We ran HSE06 with spin-orbit coupling on CaSnSeS (space group R3m) and found that its calculated band gap is 1.6 eV.